crystal; symmetry; system; theory; remark; result
paraelectric LiNbO3(01-15); -; -; r²SCAN+rVV10; perhaps lowered by a distortion; surface energy σ 1.19 J m-2
Cu3CrTe4; P-43m; (111) surface; r2SCAN; -; Ead (intact H2O, r2SCAN) -0.81 eV
Li3Rh2In3; R3m; -; r2SCAN; -; "elongation of the Wulff shape 1; ECS flatness 1.06; Wulff-averaged surface energy 0.971 J m-2; E_f of a 5 nm nanoparticle -0.341 eV atom⁻¹; sphericity (Wulff construction) 0.93"
Tb2Ni2Zn(112); Immm, #71; spin-unpolarized; PBEsol; -; workfunction 3.45 eV